| Compound | Symmetry | System | Theory | Result |
|---|---|---|---|---|
| BaAl₂SiSn | No. 156 | - | HSE06 | calculated band gap Eg 0.00 eV |
| Sc₆Se₃Te₂O | No. 12 | - | SevenNet-l3i5 (machine-learned potential) | formation energy from the elements -1.62 eV atom⁻¹ |
| ScZrAl | P4/nmm | - | SevenNet-l3i5 (machine-learned potential) | single-crystal elastic constant C44 30.11 GPa; Hill-averaged Poisson ratio 0.383; polycrystalline P-wave velocity 4.851 km/s; transverse elastic wave velocity in the polycrystal 2.111 km/s; θD from the mean sound velocity 256.5 K |
| ordered Na₀.₅K₀.₅In₀.₅Ga₀.₅F₃ | No. 216 | [001], [110] shear strain component = +4.5% | HSE06 | lowest Γ-point phonon frequency excluding acoustic modes (imaginary reported as negative) 20.39 1/cm |